First-principles data

Crystal & Space group & Theory & Mixing energy relative to CsNaMg2P2 and CsNaMg2As2 in the P4mm structure [meV/atom] \\
\hline
ordered Cs0.5Na0.5MgAs0.75P0.25 & I4mm & DFT-LDA & 5.256 \\